Simulation summary

With HISS, we obtain for the point defect N_{O} in zircon-type ZrSiO₄ (M_tot = 2 μ_B at q = +3, M_tot = 1 μ_B at q = +2, metastable state at q = +2) (remark: one charge is never the lowest (negative U); the same atoms are lower as another defect; this method missed its lab check) a (3+/2+) level relative to the valence band maximum of 2.30 eV and a (3+/2+) level's depth below the conduction band minimum of 5.11 eV.
With DFT-r2SCAN, we obtain for an O vacancy (charge +1; the missing O was bonded to 3 Ga; nearest metals Ga at 1.8 Å, Ga at 2.1 Å, Ga at 3.0 Å, Zn at 3.1 Å and Ga at 3.5 Å) in a-InGaZnO (In:Ga:Zn = 1:4:1) (remark: not checked against measurements; a learned potential made the glass; this form is never the stable one in HSE06) an In, Ga and H hyperfine-induced ESR width (SD of the full spectrum about its centre) of 104.4 mT, a standard deviation of the full EPR spectrum due to In, Ga and H hyperfine splittings excluding the largest-contributing nucleus of 38.6 mT and a spin PR (fraction of the ~170-atom supercell) of 0.032.
Calculations on interstitial O near the interface of amorphous HfO2 on amorphous InGaZnO4 (5.5 Å into the amorphous HfO2 from interface 2, bonded to 2 Hf + 1 O at charge +2, bonded to 3 Hf at charge -2) with DFT-HSE06 (remark: one site in one model; a metastable level; the defect moves or rebonds away from this site; its depth differs with its charge; this method missed its lab check; includes rebonding) yield a ΔQ between the relaxed geometries of charge states 0 and -1 of 20.3 amu^½ Å.
With RPBE ΔSCF on r2SCAN+rVV10 geometries, we obtain for a Si atom (in C2H6ClSi; bonded to 2 C and Cl, and to O of the surface) of reacted SiMe2Cl2 (split into C2H6ClSi (on Ir and O) and Cl (on Ir)) on Ir(111)-(2×2) with 0.25 ML of O in fcc sites (θ = 0.98 nm⁻²) (remark: not checked against measurements; other products may be lower) a core-level Si 2p3/2 binding-energy shift (relative to Si bonded to 2 C and 2 Cl in gaseous SiMe2Cl2, after adding the adsorbate-free surface's work function) of -1.77 eV.
Calculations on an O atom (bonded to 3 Ga; 3.87 Å from the defect) at interstitial H (charge +1; as a hydroxyl; nearest metals Ga at 2.4 Å, Zn at 2.5 Å, Zn at 2.6 Å, Ga at 2.8 Å and Ga at 3.1 Å) in amorphous GaZnO_x (Ga/Zn = 2/1) with DFT-r2SCAN (remark: not checked against measurements; a learned potential made the glass; without the cell's charged background, about 0.2 eV higher per unit of positive charge; with the core hole its sign may differ) yield an initial-state O 1s core-level shift (CLS) from the mean O binding energy in the defect-free film of 0.97 eV and an O 1s BE shift (initial state only, same atom, defective minus pristine) of 0.34 eV.
With PBEsol on rescaled r2SCAN geometries, we obtain for decohesion at a (111) layer of aluminum atoms substituting for copper in Cu (copper) (space group Fm3̄m) (Al coverage 2.01 atoms nm⁻² or 1 per 9 primitive 1×1 cells, no net cell charge, cleavage through a 2.06 Å interlayer gap) (remark: not checked against measurements) an energy per unit cross-sectional area to cleave into two relaxed surfaces of 3.22 J/m².
Calculations on a C dangling bond (backed by three C, a C on a Si site of the top layer) with added Br near the interface of SiO2 on the polar faces of 4H-SiC (model 4) (1.1 Å from the SiO₂/4H-SiC(0001) Si-face interface (interface 1), on the 4H-SiC side) with HISS (remark: one site in one model; the site was built around H, so may be tight; a lower structure may be missing; its depth differs with its charge; not checked against measurements) yield a bromine binding energy (positive when bound, relative to the free atom) for a charge-conserving reaction at q = 0 of 1.47 eV, an energy required to remove the bound Br as a free atom when the Fermi level lies at the 4H-SiC valence band maximum (VBM) of -0.20 eV, an energy cost of removing the bound Br as a free atom with EF at mid-gap of 4H-SiC of 1.47 eV and a binding energy relative to an isolated Br atom with the Fermi level at the conduction band minimum of 4H-SiC (positive = bound) of 1.47 eV.
Calculations on an O atom (bonded to 1 In, 1 Ga and 2 Zn; 2.98 Å from the defect) at an O vacancy (charge +2; the missing O was bonded to 3 In and 1 Zn; nearest metals In at 2.2 Å, Zn at 2.4 Å, In at 2.4 Å, In at 2.5 Å and Zn at 2.8 Å) in amorphous In-Ga-Zn oxide (In:Ga:Zn = 2:1:3) with DFT-r2SCAN (remark: not checked against measurements; a learned potential made the glass; without the cell's charged background, about 0.2 eV higher per unit of positive charge; with the core hole its sign may differ) yield an initial-state O 1s core-level shift (CLS) from the mean O binding energy in the defect-free film of 0.73 eV and an O 1s BE shift (initial state only, same atom, defective minus pristine) of 0.01 eV.
Calculations on the band of the symmetric N-C stretch of CH3 bonded to N (one mode per cell) at the reacting site after the step O-H* + SiMe2(NMe2)2 → O-SiMe2(NMe2)* + HNMe2 on hydroxylated monoclinic HfO2(-111), with 2.3 terminal OH and 2.3 bridging OH per nm² (1.3 nm² cell) with rev-vdW-DF2 (remark: such values missed their lab check in r2SCAN+rVV10; the product may have lower forms) yield a harmonic vibrational wavenumber ν̃ of 885 cm⁻¹.
With r2SCAN with semicore states, we obtain for an O atom (bonded to 2 Ga and 2 Zn at 1.86 to 2.21 Å) in amorphous Ga-Zn oxide (Ga:Zn = 1:1) (defect-free, quenched sample 3) (remark: such values missed their lab check; a learned potential made the glass; the sign means little, as η is near 1) a ¹⁷O quadrupolar coupling constant C_Q of -2.24 MHz.
With rev-vdW-DF2, we obtain for a 7-layer stack of BN in Ab Bc Ca Ab Bc Ca Ab stacking (atomic planes listed from the bottom, A/B/C for anions and a/b/c for cations) (remark: not checked against measurements; this method probably binds layers somewhat too strongly) an Eb per interface of 21.47 meV/Å^2.
With DFT-r2SCAN, we obtain for Hf₀.₅Zr₀.₅O₂:Sr (Pca2₁, 6.25% cation-site substitution, 3.12% of O sites vacant for charge balance) (in-plane lattice fixed to the polar phase's (001) plane at -2% biaxial strain, most stable orientation of this phase, one Hf₁₅Zr₁₅Sr₂O₆₂ special quasirandom structure) (remark: not checked against measurements) a theoretical band gap (counting any defect levels) of 4.1 eV.
With HISS, we obtain for O interstitial near the amorphous Al₂O₃/amorphous In₃GaZn₂O₈ interface (a-Al₂O₃, 1.4 Å from interface 2, neighbours 1 Al + 2 O at q = +2, 3 Al + 1 In at q = -2) (remark: one site in one model; the same calculation in HSE06 missed its lab check) a disproportionation energy U_eff for 2 D^q → D^(q+1) + D^(q−1), q = +1 of 0.17 eV and a disproportionation energy U_eff for 2 D^q → D^(q+1) + D^(q−1), q = 0 of 1.56 eV.
Calculations on the Cl_{O}–Hf_{Zr} complex in monoclinic zirconia (charge 0, spin 1/2, on the O site with 3 Zr at a mean 2.09 Å, about C1 symmetry, nucleus: Zr with 7 O at 2.03 to 2.32 Å, 4.02 Å from the atom with the most spin) with DFT-HSE06 (remark: hardly checked against measurements for such a metal; much of the isotropic part may be the PAW potential's error; the isotropic part is numerically unsure by about 3 MHz; the orbital term is left out, and may be large; the isotropic part lacks core polarization) yield an A(⁹¹Zr) principal value (smallest in magnitude) of 3.12 MHz, a ⁹¹Zr principal hyperfine coupling constant of intermediate magnitude of 3.58 MHz and a largest-magnitude principal value of the ⁹¹Zr hyperfine tensor of 5.77 MHz.
Calculations on the reaction SH* → S* + H* (decomposition of an adsorbed fragment; the group's H moves to a surface As atom that is three or more bonds from its site, and its S atom bonds to a surface Al atom that is two bonds from its site) at two bonded surface atoms (Al-SH and As-H) on otherwise clean AlAs(110) (1.36 nm² cell) with r2SCAN+rVV10 (remark: the saddle covers only part of the step) yield an outward dipole moment of the cell at the transition state relative to the unreacted surface of 0.03 e Å.
With LAK on r2SCAN geometries, we obtain for AlSb (F-43m) with Cd on 1.56% of the Al sites (2.7×10²⁰ cm⁻³) (periodic array of neutral dopants, at the undoped r2SCAN+rVV10 lattice, no spin-orbit coupling) (remark: not checked against measurements) a band velocity renormalization v/v_undoped at the Fermi surface (corrected for Brillouin-zone folding) of 0.90, a spectral weight of the unfolded band at the Fermi surface of 78 %, a Cd band character at EF of 3.1 % and a site-projected band weight at the Fermi surface (replaced atom, before doping) of 0.2 %.
With r2SCAN+rVV10, we obtain for one He atom in vitreous GeO₂ (energetically preferred site in one glass model, centered 3.1 Å from the nearest atom of the unperturbed network, closest approach He–O at 3.09 Å, guest at rest) (remark: a learned potential made the glass) a Bader effective charge of helium of -0.01 e, a maximum displacement magnitude among the glass matrix atoms of 0.02 angstrom and a strain energy E_strain of the host glass of 0.00 eV.
Calculations on the WSi₂(110)/w-ZnO(0001)/WSi₂(110) heterostructure under short-circuit boundary conditions (8 cation planes thick, tetragonal WSi2 strained to fit the film, abrupt single-domain model, at the interface that the polarization points away from) with r2SCAN+rVV10 (remark: not checked against measurements; the electrode is strained by up to 5.8%) yield an interfacial Zn–W contact density (Zn in the film, W in the electrode) of 6.3 per nm², a shortest distance from a film zinc atom to an electrode tungsten atom of 3.15 angstrom and an average length of interfacial contacts between Zn atoms of the film and W atoms of the electrode of 3.30 angstrom.
With RPBE on r2SCAN geometries, we obtain for substitutional Ga on the W site in amorphous W₅₀Si₂₀N₃₀ (averaged over sites) (remark: not checked against measurements; a learned potential made the glass; the glass settled further at some sites) a substitution energy with bulk Ga and bulk W as reference states of 0.98 eV.
With PBEsol ΔSCF on r2SCAN+rVV10 geometries, we obtain for a surface O atom (bonded to 2 Al, and to Zr of the adsorbate; level with the adsorbate-free surface's top heavy atom; one of 2 alike) beside the adsorbed product of the step O-H* + O-ZrCl3* → (O)2ZrCl2* + HCl (earlier: ZrCl4 binds at O-H and loses Cl as HCl) on hydroxylated α-Al2O3(0001), with 15.3 bridging OH per nm² (coverage 0.73 per nm²) (remark: its lab check passed, but had no case like this; the product may have lower forms) a ΔEB(O 1s) relative to the substrate line of 0.00 eV.
With ωB97X-D3(BJ), we obtain for the transition state of the gas-phase protolysis NbH3Cp2 + HI → NbH2Cp2I + H2 (S = 0 pathway) a hydrogen–hydrogen separation in the developing bond of 0.77 angstrom and a Mayer bond order of the nascent H–H bond of 0.82.
Calculations on rock-salt MgO:(B,N) with 2 B_Mg and 2 N_O in 16 formula units (lowest arrangement found, stress-free, space group Cc, pseudocubic axes a ≤ b ≤ c, single domain at 0 K and fixed strain) with r2SCAN+rVV10 with PBEsol's Born charges and ε∞ (remark: this method missed its lab check; the rock-salt cell is probably only metastable; r2SCAN+rVV10 misses the rise in permittivity seen in real (Be,Mg)O films) yield an average total (electronic + ionic) dielectric constant of 9.80, a static relative permittivity along the a axis of 9.05, a static κ along the b axis of 9.91 and a static dielectric tensor component εcc of 10.4.
With r2SCAN ΔSCF, we obtain for the Sc_{Al}–V_{N} complex in AlN (aluminum nitride) (charge +1, atom: Sc with 4 N at 2.02 to 2.88 Å, part of the defect) (remark: such values missed their lab check, which had only other elements) a Sc 2p core-level binding energy shift relative to substitutional Sc on the Al site in charge state 0 of 0.76 eV, an initial-state contribution to the Sc 2p core-level shift relative to substitutional Sc on the Al site in charge state 0 of 1.18 eV and a final-state component of the Sc 2p CLS (vs. Sc_Al with q = 0) of -0.42 eV.
With r2SCAN on r2SCAN+rVV10 geometries, we obtain for N-substituted 2H-MoS₂ (P63/mmc, 2.08% of S replaced, N_N = 7.7×10²⁰ cm⁻³) (layered bulk, neutral dopants in a periodic supercell, undoped r2SCAN+rVV10 lattice parameters, without SOC) (remark: not checked against measurements) a distance of EF below the VB edge of 0.307 eV and a distance of the Fermi level below the bottom of the conduction band of 1.234 eV.
With DFT-r2SCAN, we obtain for an O atom (bonded to 2 In and 1 Ga; 3.41 Å from the defect) at interstitial H (charge -1; as a hydroxyl; nearest metals Ga at 2.3 Å, Ga at 2.6 Å, In at 2.6 Å, Ga at 2.7 Å and In at 2.7 Å) in amorphous InGaO_x (In/Ga = 1/1) (remark: such values missed their lab check; a learned potential made the glass; metals trap two of the electrons, and in HSE06 such forms are almost never as stable as charge +1; includes a lasting rearrangement of the glass) a ¹⁷O quadrupolar coupling constant C_Q of 3.05 MHz and an EFG tensor asymmetry of 0.64.
Calculations on the reaction SiH4* + I* → SiH3* + HI* on Si-terminated hexagonal MoSi2(10-11) with optB88-vdW//rev-vdW-DF2 (remark: not checked against measurements; the surface itself rearranges) yield a ΔrE for separately adsorbed species of 0.80 eV.
With DFT-PBEsol, we obtain for (Ca, Mo) co-doped monoclinic ZrO₂ (P21/c) with 6.25% Ca and 6.25% Mo on the cation sites (fully relaxed, single Zr₂₈Ca₂Mo₂O₆₄ SQS) an average clamped static dielectric constant of 22.6, a smallest eigenvalue of the static εr tensor at zero strain change of 18.2, an intermediate principal static dielectric constant (strain-clamped) of 24.1 and a largest principal static relative permittivity ε^S of 25.6.
Calculations on Ru on Ni's site in NiAl (space group Pm-3m) (CsCl type structure, 108-site supercell) with DFT-r2SCAN (remark: not checked against measurements) yield a site preference energy (by which it's more stable than Ru on Al's site, with the chemical potentials of the host's elements equally far below the pure elements') of 2.31 eV.
Calculations on a Si atom (bonded to 1 Cl at 2.08 Å, 2 Ge at 2.34 Å and 1 Si at 2.46 Å; bonded to the added Cl; 0.8 Å into the Si0.75Ge0.25 from the Si0.75Ge0.25/SiO2 interface at the channel's lower face) at a Si dangling bond (backed by two Ge and one Si) with added Cl (charge 0; 0.1 Å into the Si0.75Ge0.25 from the Si0.75Ge0.25/SiO2 interface at the channel's lower face) in a stack of HfO₂/SiO₂ on Si₀.₇₅Ge₀.₂₅(001) pseudomorphically strained to Si with PBEsol ΔSCF on HSE06 geometries (remark: atoms' shifts narrowly missed their lab check; one small model of the interface; the alloy is an ordered stand-in; the frozen core made Si's shifts 12% too large in test molecules) yield a Si 2p XPS chemical shift relative to the average binding energy inside defect-free Si₀.₇₅Ge₀.₂₅ of 0.69 eV, a ΔE_init(Si 2p) relative to the mean binding energy inside defect-free Si₀.₇₅Ge₀.₂₅ of 0.52 eV and a final-state contribution to the Si 2p binding-energy shift relative to the mean line inside defect-free Si₀.₇₅Ge₀.₂₅ of 0.17 eV.
With DFT-PBEsol, we obtain for the band of the antisymmetric Ga-N stretch of N bonded to three Ga and Hf (the 2nd highest in wavenumber of 3 such; 2 modes per cell) at the reacting site after the step Hf(NMe2)4 → Hf(NMe2)3* + NMe2* on bare (101̄0) surface of GaN (in-plane cell area of 1.0 nm²) (remark: not checked against measurements; the product may have lower forms) a surface-normal component of the infrared intensity per cell of 6.0 km/mol.
With r2SCAN+rVV10, we obtain for Be/Ge co-substituted GaN in the layered hexagonal phase, kept flat, with cation-site fractions of 25% and 25%, respectively (fully relaxed, single Ga₂₄Be₁₂Ge₁₂N₄₈ SQS) an effective coordination number around N of 3.1 and an average bond length of N of 1.833 angstrom.
Calculations on the reaction Si-Si + H2 → Si-H + H-Si of one molecule with one Si-Si bond in silicon-rich hydrogenated amorphous silicon nitride (SiN:H) with 13% H (modelled as Si52N56H16) (at one 2.37 Å bond picked as typical, with the attacked Si bonded to 2 N and 2 Si, and the leaving Si to 1 H, 2 N and 1 Si at angles of 100°, 114° and 119° to the bond) with r2SCAN+rVV10 (remark: barely checked against measurements; the glass is a bond-switching model; other bonds change too; probably about 0.2 eV too low, to judge by coupled cluster on molecules; the highest of 2 saddles; a higher saddle may lie on the way) yield a transition state energy ETS (referenced to the free gas and pristine glass) of 2.74 eV and an activation energy relative to the molecule's lowest-energy state next to the bond of 2.85 eV.